{"formula": "Ge self-diffusion along the Σ9 (221)[1-10] symmetric tilt grain boundary in diamond-cubic Ge", "case": "charge 0", "xc": "GGA-PBEsol", "remark": "not checked against measurements", "formation energy of a Ge vacancy, E_f^vac [eV]": 2.36, "energy of formation of a Ge self-interstitial [eV]": 2.10}